DFT results

1. SiBr2I2 adsorbed on Si-terminated tetragonal MoSi2(112): r2SCAN+rVV10//rev-vdW-DF2 (remark: the same calculation in rev-vdW-DF2 missed its lab check on binding energies; an adsorbate has partly split) harmonic-oscillator adsorption free energy at 10 Pa, 200 °C -0.46 eV, harmonic-oscillator adsorption free energy at 10 Pa, 300 °C -0.21 eV, harmonic-oscillator adsorption free energy at 10 Pa, 400 °C 0.04 eV
2. alpha-silicon nitride, vanadium at the Si position, 6c site, 4-fold coordinated by nitrogen, average site–N distance 1.74 Å: DD-RSH-CAM (remark: this method missed its lab check) highest stable charge state 1 e